Simulation summary

HfZnAl (space group P-6m2) by r2SCAN => average QTAIM charge of Hf 1.17 e, average QTAIM charge of Zn -1.51 e, average QTAIM charge of Al 0.34 e
Rb2CrO3 (space group C2/c) by r²SCAN+U => calculated Eg^dir 1.82 eV
Cu3PtZr4 (space group No. 25) by r2SCAN => ρλ along the worst axis 51.8 ×10⁻¹⁶ Ω m²
RhYZn11 (space group No. 12) by r2SCAN => bare Drude plasma energy 4.49 eV, lowest principal unscreened plasma frequency 4.09 eV, ħω of the lowest plasmon 12.87 eV, LSPR quality factor −ε′/ε″ (λ = 633 nm) 0.52, percentage of solar radiation absorbed by an opaque slab 33 %, visible transmittance T_vis at a film thickness of 10 nm 25 %